{"compound": "In5AlN6", "space_group": "P31m", "method": "DFT-LDA", "remark": "doubtful: the gap is so narrow that the bands may be inverted", "hole mass (harmonic mean over directions) [m_e]": 0.137}